Relaxed structures from a DFT study of HCN adsorbed on Al-terminated Ni2Al3(10-11)

They can include metastable forms and reference structures, such as a clean host or a free molecule. Learned potentials proposed many of the starting structures, and made any amorphous part.

A slab (Al60CHNNi30), relaxed in rev-vdW-DF2 with the first 50 atoms held:
93
Lattice="11.7163 0 0 -5.5533 10.3166 0 0 0 25" pbc="T T F"
Al 5.361 1.13 6
Al 1.908 3.193 6
Al -1.546 5.256 6
Al 6.716 7.32 6
Al 3.262 9.383 6
Al 2.685 0.572 6.107
Al 8.154 1.882 6.054
Al -0.769 2.635 6.107
Al 4.7 3.946 6.054
Al 7.493 4.698 6.107
Al 1.246 6.009 6.054
Al 4.039 6.762 6.107
Al -2.208 8.072 6.054
Al 0.585 8.825 6.107
Al 6.055 10.136 6.054
Ni 9.837 0.777 7.418
Ni 6.383 2.841 7.418
Ni 2.929 4.904 7.418
Ni -0.524 6.967 7.418
Ni -3.978 9.031 7.418
Ni 7.162 0.221 7.528
Ni 3.708 2.284 7.528
Ni 0.254 4.348 7.528
Ni -3.2 6.411 7.528
Ni 5.063 8.474 7.528
Al 2.598 0.427 8.839
Al -0.856 2.49 8.839
Al 7.407 4.553 8.839
Al 3.953 6.617 8.839
Al 0.499 8.68 8.839
Al 5.391 1.179 8.892
Al 8.184 1.932 8.946
Al 1.937 3.243 8.892
Al 4.73 3.995 8.946
Al -1.517 5.306 8.892
Al 1.276 6.059 8.946
Al 6.746 7.369 8.892
Al -2.178 8.122 8.946
Al 3.292 9.433 8.892
Al 6.085 10.185 8.946
Ni 7.074 0.074 10.257
Ni 3.62 2.138 10.257
Ni 0.166 4.201 10.257
Ni -3.287 6.264 10.257
Ni 4.975 8.328 10.257
Ni 0.945 1.582 10.366
Ni 9.207 3.645 10.366
Ni 5.753 5.708 10.366
Ni 2.299 7.771 10.366
Ni -1.155 9.835 10.366
Al 8.091 1.782 11.619
Al 4.643 3.857 11.633
Al 6.008 10.061 11.644
Al 2.608 0.452 11.718
Al -0.833 2.527 11.733
Al 7.412 4.575 11.686
Al 1.192 5.899 11.699
Al 3.973 6.644 11.688
Al -2.247 7.976 11.65
Al 0.503 8.682 11.709
Al 5.407 1.213 11.757
Al 1.957 3.273 11.825
Al -1.5 5.342 11.797
Al 6.777 7.417 11.758
Al 3.315 9.466 11.763
Ni 9.046 3.436 13.107
Ni 5.683 5.538 13.149
Ni 6.398 2.916 13.231
Ni 3.02 5.02 13.2
Ni 2.218 7.612 13.179
Ni -1.27 9.659 13.179
Ni 9.871 0.831 13.256
Ni 0.82 1.422 13.251
Ni -0.441 7.017 13.31
Ni -3.909 9.098 13.263
Al 7.956 1.615 14.389
Al 4.57 3.769 14.428
Al 7.53 4.691 14.446
Al 4.132 6.829 14.443
Al -2.3 7.828 14.449
Al 5.896 9.815 14.406
Al 2.683 0.607 14.49
Al 5.281 1.154 14.451
Al -0.871 2.568 14.529
Al -1.574 5.203 14.528
Al 6.79 7.25 14.458
Al 0.612 8.913 14.456
Al 3.242 9.364 14.48
Al 1.973 3.206 14.582
Al 1.271 5.933 14.624
N -0.554 4.049 15.562
C 0.845 4.379 15.807
H 1.157 4.38 16.867

A slab (Al60CHNNi30), relaxed in rev-vdW-DF2 with the first 50 atoms held:
93
Lattice="11.7163 0 0 -5.5533 10.3166 0 0 0 25" pbc="T T F"
Al 5.361 1.13 6
Al 1.908 3.193 6
Al -1.546 5.256 6
Al 6.716 7.32 6
Al 3.262 9.383 6
Al 2.685 0.572 6.107
Al 8.154 1.882 6.054
Al -0.769 2.635 6.107
Al 4.7 3.946 6.054
Al 7.493 4.698 6.107
Al 1.246 6.009 6.054
Al 4.039 6.762 6.107
Al -2.208 8.072 6.054
Al 0.585 8.825 6.107
Al 6.055 10.136 6.054
Ni 9.837 0.777 7.418
Ni 6.383 2.841 7.418
Ni 2.929 4.904 7.418
Ni -0.524 6.967 7.418
Ni -3.978 9.031 7.418
Ni 7.162 0.221 7.528
Ni 3.708 2.284 7.528
Ni 0.254 4.348 7.528
Ni -3.2 6.411 7.528
Ni 5.063 8.474 7.528
Al 2.598 0.427 8.839
Al -0.856 2.49 8.839
Al 7.407 4.553 8.839
Al 3.953 6.617 8.839
Al 0.499 8.68 8.839
Al 5.391 1.179 8.892
Al 8.184 1.932 8.946
Al 1.937 3.243 8.892
Al 4.73 3.995 8.946
Al -1.517 5.306 8.892
Al 1.276 6.059 8.946
Al 6.746 7.369 8.892
Al -2.178 8.122 8.946
Al 3.292 9.433 8.892
Al 6.085 10.185 8.946
Ni 7.074 0.074 10.257
Ni 3.62 2.138 10.257
Ni 0.166 4.201 10.257
Ni -3.287 6.264 10.257
Ni 4.975 8.328 10.257
Ni 0.945 1.582 10.366
Ni 9.207 3.645 10.366
Ni 5.753 5.708 10.366
Ni 2.299 7.771 10.366
Ni -1.155 9.835 10.366
Al 4.664 3.874 11.628
Al -2.252 7.994 11.634
Al 2.605 0.433 11.686
Al 8.111 1.792 11.673
Al 1.984 3.283 11.732
Al 7.419 4.559 11.706
Al 1.193 5.925 11.659
Al 0.51 8.701 11.711
Al 5.97 10.04 11.71
Al 5.407 1.223 11.786
Al -0.841 2.532 11.757
Al -1.505 5.355 11.772
Al 3.989 6.672 11.755
Al 6.79 7.413 11.755
Al 3.298 9.487 11.752
Ni 9.894 0.836 13.149
Ni 0.872 1.453 13.107
Ni 9.112 3.47 13.234
Ni 2.971 4.971 13.226
Ni 5.634 5.529 13.214
Ni 2.202 7.596 13.224
Ni -1.271 9.634 13.178
Ni 6.449 2.939 13.29
Ni -0.487 7.067 13.273
Ni -3.937 9.155 13.293
Al 2.791 0.728 14.401
Al 1.816 3.229 14.412
Al 4.493 3.588 14.386
Al 7.581 4.921 14.41
Al 6.431 7.517 14.417
Al -2.478 7.711 14.384
Al 3.537 9.162 14.45
Al 5.427 1.062 14.502
Al 8.032 1.721 14.534
Al -1.482 5.196 14.46
Al 1.113 5.802 14.466
Al 0.652 8.907 14.456
Al 3.982 6.601 14.62
Al -0.77 2.57 14.681
Al 6.192 10.233 14.755
N 9.264 0.522 15.254
C 10.531 0.999 15.918
H 10.457 1.038 17.015
